Calculated properties

Crystal; System; Functional; Result
clean Si(001)-2×1; "reaction SbH3(g) → SbH2* + H* (dissociative adsorption; SbH2 goes to the Si atom and H to the Ge atom) at the two atoms of one dimer (bare Si and bare Ge), 2.36 nm² cell"; r2SCAN+rVV10; "length of the new Sb-Si bond in the product 2.60 Å; length of the new H-Ge bond in the product 1.53 Å"
otherwise Cl-terminated Si(001)-(2×1); reaction SbH3(g) → SbH2* + H* (dissociative adsorption) at the two atoms of one dimer (bare Si and bare Si), 2.36 nm² supercell; r2SCAN+rVV10; "length of the new Sb-Si bond in the product 2.61 Å; length of the new H-Si bond in the product 1.49 Å"